Q: What does GGA-PBEsol give for Bi3Lu4P (Pm-3m)?
A: The density ρ is 10.54 g/cm3, the mean nearest-neighbour distance is 2.990 angstrom, the a is 5.980 angstrom and the average Bi-site bond length (6 nearest neighbors) is 2.990 angstrom.

Q: What does r²SCAN give for L12 Al3Ti (Pm-3m)?
A: The density ρ is 3.461 g/cm3, the mean nearest-neighbour distance is 2.796 angstrom, the a is 3.954 angstrom and the shortest interatomic distance involving Al is 2.796 angstrom.
Measurements on it find a = 3.967 Å (metastable L1_2, AuCu3 type, made by mechanical alloying). Measurements on Al3Ti (I4/mmm) find a density of 3.35 g/cm³.